formula; space group; theory; mean atomic volume [Å^3/atom]
Pt₂Co₃Ni₃ intermetallic; C2/m, monoclinic; EAM (force field); 11.7